DFT-r2SCAN predicts that tetragonal Ba2AgTaO5 (space group I4/mmm) has a volume of 16.0 Å³/atom.